First-principles data

At the GGA-PBEsol level, a (101) slab of tetragonal Co2Fe3 (P4/mmm) (11.0 Å thick film) shows an avg. NN distance r_NN of 2.386 Å, an extent of the slab's atomic coordinates along the surface normal of 10.28 Å and a shortest interatomic contact of 2.322 Å. According to vdW-DF-cx, cubic ordered Cd0.75Zn0.25Se (P-43m) has a calculated largest E_g near the Fermi energy of 0.544 eV and a calculated HOMO-LUMO energy gap ΔE_HL of 0.544 eV. At the LDA level, orthorhombic AlGaBAs3 (Imm2) shows a calculated minimum direct band gap of 0.635 eV. At the HSE level, a (110) slab of tetragonal BeGeSb2 (I-42d) (10.3 Å thick film) shows a calculated minimum direct band gap of 0.822 eV. At the GGA-PBEsol level, a film, in (001) orientation, of Cu5Ag4 (~12 Å thick ({531} of the parent cubic lattice), outermost Ag replaced by Pt) shows a near-Fermi-level density of states (DOS, window half-width ≈ 0.2 eV) of 0.339 states/eV per atom. At the r²SCAN level, a Sb_Cd center in tetragonal ordered Mg0.5Cd0.25Zn0.25Te (I-42m) (1 of 4 replaced) (remark: doubtful: the k-mesh, or the interpolation on it, may be too coarse) shows an average nearest-neighbor distance at the 4-coordinate dopant site of 3.053 Å. At the r²SCAN level, a (100) slab of monoclinic NiW2P3 (C2/m) (12.1 Å thick film) shows a calculated band gap of 0.0 eV. According to r²SCAN, a Fe_Au center in L12 Cu3Au (Pm-3m) (1 of 8 replaced) (remark: doubtful) has a M_tot per cell of 2.866 μB.